## added helium atom in amorphous WN, averaged over cells
r2SCAN on a learned potential's geometries results
remark: a learned potential made the glass
mean elementary jump distance along the easiest system-spanning path: 2.7 Å

## added boron atom in amorphous Ta₃₆Si₁₄N₅₀, averaged over cells
r2SCAN on a learned potential's geometries results
remark: a learned potential made the glass
mean elementary jump distance along the easiest system-spanning path: 1.1 Å